| formula | symmetry | case | method | remark | thermopower at 300 K for a doping level of 1e+18 cm⁻³ [μV K⁻¹] | thermopower at 300 K for a doping level of 1e+19 cm⁻³ [μV K⁻¹] | thermopower at 300 K for a doping level of 1e+20 cm⁻³ [μV K⁻¹] | thermopower at 300 K for a doping level of 1e+21 cm⁻³ [μV K⁻¹] |
|---|---|---|---|---|---|---|---|---|
| monoclinic S2Sb2Se | C2/m | p-type transport | r2SCAN + spin-orbit coupling | The undoped crystal's own electrons and holes change the coefficient by 10 μV/K or more up to 10¹⁸ per cm³ at 900 K, and the second set's often at heavier doping and lower temperature too. Those values hang on the gap, and on giving electrons and holes the same relaxation time. r2SCAN usually makes a gap too narrow. HSE06 gives these bands a gap of 1.36 eV | 508 | 313 | 145 | 70 |